{"compound": "InGaZnO4", "space_group": "P2/m", "system": "S_{O}, cation-ordered structure, O site coordinated by 2 Ga + 2 Zn, average distance 2.03 Å, total magnetic moment 1 μB for q = +1 and 0 μB for q = 0, metastable configuration for q = 0", "method": "DD-r²SCAN + one-dimensional multiphonon theory with HSE06 coupling", "remark": "one charge is never the lowest (negative U); such values missed their lab check badly, and real capture can be far faster", "σ_p(T = 300 K) for direct multiphonon capture of a hole at a defect of charge 0 [cm²]": 9.4e-17}
{"compound": "Ta2Be17", "space_group": "R-3m", "system": "r2SCAN lattice parameters and atomic positions", "method": "PBEsol + Boltzmann transport with a constant mean free path", "remark": "the same calculation in r2SCAN missed its lab check", "weak-field ordinary Hall coefficient at 295 K with the magnetic field along the a axis [×10⁻¹⁰ m³/C]": 4.07, "295 K low-field ordinary Hall coefficient (B along c, electrons negative, holes positive) [×10⁻¹⁰ m³/C]": 0.716, "ordinary R_H at 295 K (low-field limit, directional average, negative if electron-like) [×10⁻¹⁰ m³/C]": 2.95}
{"compound": "monoclinic (P21/c) HfO2 with Mg on 6.25% of the cation sites and compensating vacancies on 3.12% of the O sites", "system": "stress-free, one quasi-random Hf30Mg2O62 cell", "method": "r²SCAN+rVV10", "Z*(Mg), mean [e]": 2.24, "Z*(Hf), mean [e]": 5.06, "Z*(O), mean [e]": -2.52}
{"compound": "W_Nb defect at the (11-20) 180° domain wall in R3c LiNbO3", "system": "on the Y wall with the defect in charge state +1 at (0.5, 0.5, 0.5) of the paraelectric parent's rhombohedral cell, one defect every 82 Å² of wall", "method": "PBEsol on r²SCAN+rVV10 geometries", "remark": "not checked against measurements", "total barrier to moving the same area of domain wall with no defect present [eV]": 0.172}